Calculated properties

compound  space group  theory  polycrystalline transverse sound velocity [km/s]  elastic Debye temperature θ_D [K]
Ag2Cu3AuI8  C2  SevenNet-l3i5 (machine-learned potential)  0.904  90.74